First-principles data

Compound & Space group & Method & Bulk modulus [GPa] \\
\hline
ZrGeSi2O8 & P2/m & MACE-MPA-0+D3(BJ) (machine-learned potential) & 249 \\